DFT results

Formula  Case  Theory  Remark  CBM depth below vacuum [eV]
SbNbC2  two-dimensional (2D) nanosheet, -2.4% in-plane uniaxial strain perpendicular to the shortest lattice vector  HSE06@PBE  doubtful  4.84
InSbTe3  two-dimensional (2D) nanosheet, uniaxially strained by +2% along a shortest lattice vector, transverse dimensions unchanged  DFT-PBEsol  doubtful  4.49
HfZrSe4  sheet, +2.4% biaxial strain in its plane  DFT (r2SCAN)  -  5.01
Mo2S3Se  two-dimensional (2D) nanosheet  DFT-PBE  doubtful  4.35
AgCrP2Se6  two-dimensional (2D) nanosheet  DFT-PBEsol  -  4.46
HgZnBr4  two-dimensional (2D) nanosheet  DFT-PBEsol  -  4.76
Zn2PI  sheet  DFT-PBE  doubtful  2.94
WSe2 (tungsten diselenide)  two-dimensional (2D) nanosheet  HSE06@PBE  -  3.07
V2Se3Te  two-dimensional (2D) nanosheet, +2.4% equibiaxial in-plane strain  DFT-PBEsol  doubtful  5.12
PtSe2 (platinum diselenide)  two-dimensional (2D) nanosheet, +1.5% equibiaxial in-plane strain  DFT (r2SCAN)  -  4.47
ZrSnS2Se2  two-dimensional (2D) nanosheet  hybrid DFT (HSE06)  doubtful  6.24
BN (boron nitride)  two-dimensional (2D) nanosheet  DFT-PBEsol  -  1.25
GeS2 (germanium(IV) sulfide)  two-dimensional (2D) nanosheet, +1.5% in-plane uniaxial strain perpendicular to the shortest lattice vector  vdW-DF-cx  -  4.08
WTe2 (tungsten telluride)  two-dimensional (2D) nanosheet, +1% equibiaxial in-plane strain  WC  -  3.63
BiSbSe3  two-dimensional (2D) nanosheet, +2.25% equibiaxial in-plane strain  r2SCAN+D4  doubtful  5.32
Hf2TiS6  two-dimensional (2D) nanosheet, +0.75% equibiaxial in-plane strain  DFT-PBEsol  -  5.59
WMoTe4  two-dimensional (2D) nanosheet  DFT-PBEsol  -  3.67
GeSe (germanium monoselenide)  two-dimensional (2D) nanosheet, -0.5% equibiaxial in-plane strain  DFT (LDA)  doubtful  3.72
GeSb2Te4 (GST124)  two-dimensional (2D) nanosheet  HSE06@PBE  doubtful  4.53
WMoSe4  two-dimensional (2D) nanosheet  MS2  -  3.82
Pb2SSe  two-dimensional (2D) nanosheet, -1% in-plane uniaxial strain perpendicular to the shortest lattice vector  DFT (LDA)  doubtful  3.38
Sn2CO2  two-dimensional (2D) nanosheet, +1.5% equibiaxial in-plane strain  HSE06@PBE  -  5.81
Bi2S3 (bismuth trisulfide)  two-dimensional (2D) nanosheet  hybrid DFT (HSE06)  -  5.11
GeBiSbTe4  two-dimensional (2D) nanosheet  DFT-PBE  -  4.18